r2SCAN+rVV10 run on clean GaAs(001)-β2(2×4), reaction Zn(C2H5)2(g) → ZnC2H5* + C2H5* (dissociative adsorption) at the two atoms of one dimer (bare As and bare As), the dimer is a top one, 2.55 nm² cell finished: new Zn-As bond length in the product = 2.41 Å, new C-As bond length in the product = 1.99 Å